First-principles data

Formula  Case  Functional  θ of ejected TiO(OH) (from the normal, on clearing the surface) [deg]  in-plane centre-of-mass kinetic energy of the TiO(OH) group as it comes free [eV]  KE_rot + KE_vib of TiO(OH) as it clears the surface [eV]  Substrate kinetic energy as TiO(OH) escapes from the surface [eV]  Largest slab-atom displacement at the moment the ejected TiO(OH) comes clear [Å]
hydroxylated anatase TiO2(001), with 4.7 terminal OH per nm²  recoil ejection of Ti(OH) from the surface, kick along the outward normal to the group Ti(OH) as a whole, which has 4 Ti-O bonds to the surface and whose Ti lies 2.25 Å below the highest atom, 1.28 nm² cell at 0 K, one trajectory after a recoil of 16.73 eV  r2SCAN molecular dynamics  2  0.00  0.97  2.12  1.88